First-principles data

DFT-r2SCAN run on amorphous In-Ga-Zn oxide (In:Ga:Zn = 2:1:1), O atom (bonded to 2 In and 2 Zn; 2.71 Å from the defect) at interstitial H (charge -1; as a hydroxyl; nearest metals Zn at 2.5 Å, Ga at 2.8 Å, In at 2.8 Å, In at 3.0 Å and In at 3.0 Å) (remark: such values missed their lab check; a learned potential made the glass; it may ionize in a larger cell; metals trap two of the electrons, and in HSE06 such forms are almost never as stable as charge +1) finished: NQCC C_Q for ¹⁷O = -3.24 MHz, quadrupolar asymmetry parameter η_Q = 0.39
harmonic transition-state theory on r2SCAN+rVV10//rev-vdW-DF2 run on c-C5(ads) → CCCCC(ads) on Mo(110), ring-C5: a ring of bare carbon atoms (remark: the same calculation in rev-vdW-DF2 missed its lab check on barriers) finished: decadic logarithm of the forward rate coefficient in s⁻¹ at 200 °C = 9.5, decadic logarithm of the forward rate coefficient in s⁻¹ at 300 °C = 10.2, decadic logarithm of the forward rate coefficient in s⁻¹ at 400 °C = 10.6, log10 of the reverse rate constant in s⁻¹ at 300 °C = -2.9